r²SCAN+rVV10 gives the band of the O-H stretch of hydrogen-bonded OH bonded to Si (the lower in wavenumber of 2 such; one mode per cell) at the reacting site after the step Si-O-H* + HfCl4 → Si-O-HfCl3* + HCl (earlier: SiCl4 binds at O-H and loses Cl as HCl, then H2O replaces the grafted group's Cl with OH, releasing HCl (three times)) on OH-terminated α-cristobalite SiO2(101) with 4.9 single Si-OH groups per nm² (1.6 nm² surface cell) (remark: the product may have lower forms) an average length of the stretching bonds of 0.983 Å, a Cartesian interatomic force constant along the bond of 39.3 eV/Å² and a H···O hydrogen-bond length of 1.71 Å.